At the DD-RSH-CAM level, Cr on Cd's site in zinc-blende CdTe (F-43m) (remark: this charge state isn't settled) shows a d_NN(Cr–Te) at q = +1 of 2.74 Å, a Δr(Cr) from the lattice site, q = +1 of 0.05 Å, a d_NN(Cr–Te) at q = 0 of 2.76 Å, a Δr(Cr) from the lattice site, q = 0 of 0.04 Å, a d_NN(Cr–Te) at q = -1 of 2.78 Å and a Δr(Cr) from the lattice site, q = -1 of 0.05 Å.